{"compound": "dissociation of adsorbed CH2OH into adsorbed HCHO and H on Mo/N-terminated β-Mo2N(001)", "method": "rev-vdW-DF2", "remark": "this method missed its lab check; the program warned about an electronic state", "activation barrier from the adsorbed reactant [eV]": 0.60}
{"compound": "non-crystalline Si3N4 with 4.3 surface NH2 and 4.3 surface NH per square nanometer", "system": "bis(ethylcyclopentadienyl)ruthenium adsorbed on a full inhibitor layer of HCOOH (bound by HCOOH + NH2* → CHO2* + NH3; 4.3 per nm²), 1.16 nm² cell", "method": "r2SCAN+rVV10", "remark": "one patch of a glass that a learned potential made; the slab has a lower form", "shortest distance from the molecule's H to the surface's Si [Å]": 2.98, "height of the precursor's Ru above the undisturbed layer's top heavy atom [Å]": 1.4, "net Bader charge of the adsorbed molecule [e]": 0.03}